{"compound": "rhombohedral V₂RuNiSi₂", "space_group": "R3m", "method": "GGA-PBE", "remark": "doubtful: it includes the strain energy of another functional's geometry", "E_form [eV atom⁻¹]": -0.1}
{"compound": "MnFe2Pd4Pt5", "space_group": "Pmm2", "method": "LDA", "remark": "doubtful: it includes the strain energy of another functional's geometry", "E_form [eV atom⁻¹]": -0.1}
{"compound": "monoclinic Hf₃Nb₃CN₅", "space_group": "P2/m", "method": "GGA-PBE", "E_form [eV atom⁻¹]": -1.5}
{"compound": "hexagonal CdSc₂PbO₆", "space_group": "P6̄m2", "method": "r²SCAN", "remark": "doubtful: it includes the strain energy of another functional's geometry", "E_form [eV atom⁻¹]": -2.2}
{"compound": "WMoSe3Te", "space_group": "P3m1", "method": "r²SCAN+rVV10", "remark": "doubtful: it includes the strain energy of another functional's geometry", "E_form [eV atom⁻¹]": -0.5}
{"compound": "orthorhombic ordered Hf₀.₅Zr₀.₅SiO₄", "space_group": "C222", "method": "GGA-PBE", "remark": "doubtful: it includes the strain energy of another functional's geometry", "E_form [eV atom⁻¹]": -2.8}
{"compound": "Pd3Nb2S8", "space_group": "Pbam", "method": "PET-OMat-S+D3(BJ) (machine-learned potential)", "E_form [eV atom⁻¹]": -0.8}
{"compound": "ordered W₀.₅Mo₀.₅Se₂", "system": "2D slab", "method": "LAK", "remark": "doubtful: it includes the strain energy of another functional's geometry", "E_form [eV atom⁻¹]": -0.5}
{"compound": "tetragonal RuIrGeSi", "space_group": "P4mm", "method": "SevenNet-l3i5 (machine-learned potential)", "E_form [eV atom⁻¹]": -0.4}
{"compound": "hexagonal PtAg", "space_group": "P6̄m2", "method": "MACE-MPA-0 (machine-learned potential)", "E_form [eV atom⁻¹]": 0.0}
{"compound": "CuPt-ordered GaP₀.₅As₀.₅", "space_group": "R3m", "method": "MS2", "E_form [eV atom⁻¹]": -0.4}
{"compound": "monoclinic ordered PbSe₀.₅Te₀.₅", "space_group": "Pm", "method": "MACE-MPA-0 (machine-learned potential)", "E_form [eV atom⁻¹]": -0.5}
{"compound": "orthorhombic ordered AlAs₀.₂Sb₀.₈", "space_group": "Imm2", "method": "GGA-PBEsol", "remark": "doubtful: it includes the strain energy of another functional's geometry", "E_form [eV atom⁻¹]": -0.1}
{"compound": "orthorhombic ordered Sn₀.₅Ge₀.₂₅Si₀.₂₅", "space_group": "Pmm2", "method": "PET-OMat-S (machine-learned potential)", "E_form [eV atom⁻¹]": 0.1}
{"compound": "tetragonal Al₂HfCN₂", "space_group": "I4/mmm", "method": "SevenNet-l3i5 (machine-learned potential)", "E_form [eV atom⁻¹]": -0.9}
{"compound": "orthorhombic ordered Hf₀.₂₅Ti₀.₇₅Si₀.₅Ge₀.₅", "space_group": "Pmm2", "method": "SCAN", "remark": "doubtful: it includes the strain energy of another functional's geometry", "E_form [eV atom⁻¹]": -0.5}
{"compound": "Ti2N2IBr", "space_group": "Pmm2", "method": "PBE+D3(BJ)", "E_form [eV atom⁻¹]": -1.4}
{"compound": "triclinic La₄MnFe₃O₁₂", "space_group": "P1̄", "method": "PBE+U", "E_form [eV atom⁻¹]": -2.9}
{"compound": "cubic K2SnBr6", "space_group": "Fm-3m", "method": "r²SCAN", "E_form [eV atom⁻¹]": -1.5, "expt.": "K2SnBr6 (phase not stated): formation enthalpy = -1218 kJ/mol (298 K)"}
{"compound": "monoclinic ordered Sc₀.₂₅Ga₀.₅Al₀.₂₅N", "space_group": "Pm", "method": "PET-OMAD-S (machine-learned potential)", "E_form [eV atom⁻¹]": -1.1}
{"compound": "Ge3SiO8", "space_group": "C2/m", "method": "GGA-PBE", "E_form [eV atom⁻¹]": -1.8}
{"compound": "Na2SeO", "space_group": "P31m", "method": "GGA-PBE", "E_form [eV atom⁻¹]": -1.0}
{"compound": "SrPbZr2O6", "space_group": "P4/mmm", "method": "r²SCAN", "E_form [eV atom⁻¹]": -3.1}
{"compound": "trigonal IrCo₂Ag", "space_group": "P3m1", "method": "GGA-PBE", "E_form [eV atom⁻¹]": 0.2}